Computed values

DFT (r2SCAN) gives Ge2NSr2Tc2 (C2/m, #12) a R(450 nm) of 42 %, a R(550 nm) of 44 %, a R(633 nm) of 46 % and a R(650 nm) of 46 %.
DFT (r2SCAN) gives In3NiRh2Sc3 (P-62m, #189) a R(450 nm) of 49 %, a R(550 nm) of 53 %, a R(633 nm) of 51 % and a R(650 nm) of 49 %.
DFT (r2SCAN) predicts that Cu3In3Mg2 (P6_3/mcm, #193) has a R(450 nm) of 81 %, a R(550 nm) of 79 %, a R(633 nm) of 74 % and a R(650 nm) of 75 %.
DFT (r2SCAN) predicts that BGa2Ir2Sr2 (C2/m, #12) has a R(450 nm) of 43 %, a R(550 nm) of 41 %, a R(633 nm) of 42 % and a R(650 nm) of 42 %.
DFT (r2SCAN) gives Pd7Zn (I4/mmm, #139) a R(450 nm) of 63 %, a R(550 nm) of 66 %, a R(633 nm) of 69 % and a R(650 nm) of 70 %.
DFT (r2SCAN) gives Sc6As3TeSe2 (C2/m) a R(450 nm) of 33 %, a R(550 nm) of 30 %, a R(633 nm) of 28 % and a R(650 nm) of 27 %.
DFT (r2SCAN) predicts that Cu2MnS4Tl (I-42m, #121) has a R(450 nm) of 26 %, a R(550 nm) of 25 %, a R(633 nm) of 25 % and a R(650 nm) of 25 %.
DFT (r2SCAN) gives Ag3Al4La2Zn (P-4m2, #115) a R(450 nm) of 52 %, a R(550 nm) of 54 %, a R(633 nm) of 52 % and a R(650 nm) of 51 %.
DFT (r2SCAN) gives Heusler AlTiZr2 a R(450 nm) of 52 %, a R(550 nm) of 52 %, a R(633 nm) of 49 % and a R(650 nm) of 49 %.
DFT (r2SCAN) gives Heusler Pd2TiAl (Fm-3m) a R(450 nm) of 40 %, a R(550 nm) of 46 %, a R(633 nm) of 46 % and a R(650 nm) of 47 %.
DFT (r2SCAN) gives Ag2IrLa5 (Pbam, #55) a R(450 nm) of 38 %, a R(550 nm) of 57 %, a R(633 nm) of 63 % and a R(650 nm) of 64 %.
DFT (r2SCAN) gives Al6La2PdSi4 (R-3m, #166) a R(450 nm) of 49 %, a R(550 nm) of 47 %, a R(633 nm) of 51 % and a R(650 nm) of 51 %.
DFT (r2SCAN) gives AuNiPt4 (P4/mmm, #123) a R(450 nm) of 63 %, a R(550 nm) of 68 %, a R(633 nm) of 73 % and a R(650 nm) of 73 %.
DFT (r2SCAN) gives As2CuLaNi (I-4m2, #119) a R(450 nm) of 46 %, a R(550 nm) of 43 %, a R(633 nm) of 44 % and a R(650 nm) of 45 %.
r²SCAN+rVV10 predicts that Bi2CaHf (R3m, #160) has a R(450 nm) of 39 %, a R(550 nm) of 38 %, a R(633 nm) of 36 % and a R(650 nm) of 37 %.
DFT (r2SCAN) predicts that Mg2Pd2Sc3 (C2/m, #12) has a R(450 nm) of 48 %, a R(550 nm) of 55 %, a R(633 nm) of 57 % and a R(650 nm) of 56 %.
DFT (r2SCAN) gives Ag2Al2In (P4/mbm, #127) a R(450 nm) of 80 %, a R(550 nm) of 79 %, a R(633 nm) of 77 % and a R(650 nm) of 77 %.
DFT (r2SCAN) gives CoHf6Pt2 (Amm2, #38) a R(450 nm) of 51 %, a R(550 nm) of 52 %, a R(633 nm) of 55 % and a R(650 nm) of 55 %.
DFT (r2SCAN) gives GeIn2SiSr3 (Imm2, #44) a R(450 nm) of 46 %, a R(550 nm) of 44 %, a R(633 nm) of 40 % and a R(650 nm) of 41 %.
DFT (r2SCAN) predicts that B2Co3Sm (P6/mmm, #191) has a R(450 nm) of 47 %, a R(550 nm) of 55 %, a R(633 nm) of 55 % and a R(650 nm) of 55 %.
DFT (r2SCAN) predicts that GaRu2Sc2 (P4/mbm, #127) has a R(450 nm) of 54 %, a R(550 nm) of 56 %, a R(633 nm) of 57 % and a R(650 nm) of 57 %.
DFT (r2SCAN) predicts that AlGa2LaPd (I-4m2, #119) has a R(450 nm) of 50 %, a R(550 nm) of 49 %, a R(633 nm) of 50 % and a R(650 nm) of 50 %.
DFT (r2SCAN) gives Bi3GePd12 (P4/mmm, #123) a R(450 nm) of 65 %, a R(550 nm) of 67 %, a R(633 nm) of 66 % and a R(650 nm) of 66 %.
DFT (r2SCAN) gives Hf3VIr12 (P4/mmm) a R(450 nm) of 59 %, a R(550 nm) of 61 %, a R(633 nm) of 60 % and a R(650 nm) of 58 %.
DFT (r2SCAN) gives Fe7Ni (Im-3m, #229) a R(450 nm) of 52 %, a R(550 nm) of 56 %, a R(633 nm) of 57 % and a R(650 nm) of 58 %.
DFT (r2SCAN) gives LaMg2Pd4Zn (R-3m) a R(450 nm) of 49 %, a R(550 nm) of 58 %, a R(633 nm) of 71 % and a R(650 nm) of 72 %.
DFT (r2SCAN) gives InPd6Zn (P4/mmm, #123) a R(450 nm) of 58 %, a R(550 nm) of 64 %, a R(633 nm) of 65 % and a R(650 nm) of 65 %.
DFT (r2SCAN) predicts that CaInIr (P-62m, #189) has a R(450 nm) of 60 %, a R(550 nm) of 62 %, a R(633 nm) of 59 % and a R(650 nm) of 59 %.
DFT (r2SCAN) predicts that AgCa2Ga2 (C2/m, #12) has a R(450 nm) of 55 %, a R(550 nm) of 57 %, a R(633 nm) of 61 % and a R(650 nm) of 62 %.
DFT (r2SCAN) gives Mg5Pd2Au (Pbam) a R(450 nm) of 66 %, a R(550 nm) of 74 %, a R(633 nm) of 77 % and a R(650 nm) of 78 %.
DFT (r2SCAN) gives GePt8Ti2 (Immm, #71) a R(450 nm) of 60 %, a R(550 nm) of 61 %, a R(633 nm) of 57 % and a R(650 nm) of 57 %.
DFT (r2SCAN) gives CuScY2 (Pnma, #62) a R(450 nm) of 51 %, a R(550 nm) of 56 %, a R(633 nm) of 55 % and a R(650 nm) of 55 %.